Simulation summary

Calculations on Ti5NbFe4 (No. 123) with r2SCAN yield a ħω_p (intraband, unscreened) of 3.15 eV, a minimum principal-axis bare plasma energy ħω_p,min of 2.27 eV, an energy of the lowest-lying plasmon of 10.22 eV, a fraction of incident sunlight absorbed by an opaque specimen of 42 %, a VLT (10 nm film) of 13 % and a hyperbolic spectral bandwidth Δ(ħω) of 0.00 eV.

With r2SCAN, we obtain for TaNbWMn (P4mm) a ħω_p (intraband, unscreened) of 6.11 eV, a minimum principal-axis bare plasma energy ħω_p,min of 5.82 eV, an energy of the lowest-lying plasmon of 23.09 eV, a fraction of incident sunlight absorbed by an opaque specimen of 38 %, a VLT (10 nm film) of 17 % and a hyperbolic spectral bandwidth Δ(ħω) of 0.00 eV.

With r2SCAN, we obtain for Rh5PtGa6 (No. 71) a ħω_p (intraband, unscreened) of 5.87 eV, a minimum principal-axis bare plasma energy ħω_p,min of 4.74 eV, an energy of the lowest-lying plasmon of 18.64 eV, a fraction of incident sunlight absorbed by an opaque specimen of 43 %, a VLT (10 nm film) of 32 % and a hyperbolic spectral bandwidth Δ(ħω) of 0.00 eV.

With r2SCAN, we obtain for ScRuPtAl (No. 47) a ħω_p (intraband, unscreened) of 3.24 eV, a minimum principal-axis bare plasma energy ħω_p,min of 2.84 eV, an energy of the lowest-lying plasmon of 15.82 eV, a localised surface plasmon Q factor (−ε_1/ε_2) for 633 nm light of 0.02, a fraction of incident sunlight absorbed by an opaque specimen of 45 % and a VLT (10 nm film) of 23 %.